Calculated properties

AgRhS₂ (R3̄m); r²SCAN+D3(BJ)-ATM+SOC; atomic volume 19.1 Å^3/atom
Hf3Ru2Pd (P4/mmm); PBEsol+DMFT; largest long-lived d-shell local moment in the paramagnetic state 0.035 μB; maximum instantaneous local moment of a d shell 1.464 μB; effective mass enhancement 1.038
BeCd₂ZnTe₄ (I4̄); DFT (PBEsol); zero-frequency electronic refractive index (directional average) 2.941
Ag₂ZnSiO₄ (I4̄2m); r2SCAN meta-GGA; formation energy from the elements -1.58 eV/atom
Y₂RuNiZn (Imm2); HSEsol; atomic volume 18.5 Å^3/atom
Cs₂TlCl₃ (Immm); DFT (PBEsol) (remark: doubtful); m_h* (harmonic average over directions) 1.285 m_0
CsMg4PAs2 (P4/mmm), -2% biaxial strain in the (100) plane; DFT-LDA; lowest q = 0 optical phonon frequency ν_opt (minus sign if imaginary) 53.69 1/cm
Rb2TeBr4I2 (I4/m); HSE06 hybrid DFT; lowest q = 0 optical phonon frequency ν_opt (minus sign if imaginary) 20.90 1/cm
Al₂BAs₃ (I4̄m2), -1.5% biaxial strain in the (001) plane; DFT (PBEsol) (remark: without LO-TO splitting); maximum zone-center phonon frequency (no LO-TO splitting) 591 1/cm
Li₂CaCl₂Br₂ (Cmmm); PBEsol+D3(BJ); m_h* (harmonic average over directions) 0.758 m_0
K₆OTe₂ (Fm3̄m); HSE06 hybrid DFT; atomic volume 34.5 Å^3/atom
CdSbCl (P2₁/m); rVV10 (remark: without LO-TO splitting); maximum zone-center phonon frequency (no LO-TO splitting) 192 1/cm